First-principles data

At the r2SCAN level, ScNbC2 (R-3m) shows a net moment of 0.00 μB/atom.
In experiments on WC (P-6m2), the density is 15.77 g/cm³ (X-ray). In experiments on WC (hexagonal, P-6m2), the cohesive energy is 8.31 eV per atom (atomization energy from thermochemical data at 298 K). At the r2SCAN level, hexagonal WC (tungsten carbide) (P63/mmc, no. 194) shows a density of 15.90 g/cm³, a cohesive energy of 7.73 eV/atom and a states at Fermi level of 0.217 per eV per atom.